A-La2O3, substitutional Zr on the La site complexed with substitutional Hf on the La site, charge +1, spin 1/2, about Cs symmetry, nucleus: La with 7 O at 2.39 to 2.65 Å, 4.0 Å from the atom with the most spin, mean of 2 alike by PBEsol on HSE06 geometries (remark: this charge is never the stable one; the isotropic part lacks core polarization) => isotropic part of the ¹³⁹La hyperfine tensor 19.6 MHz, axial component T of the ¹³⁹La A-tensor (A∥ = a_iso + 2T) 0.42 MHz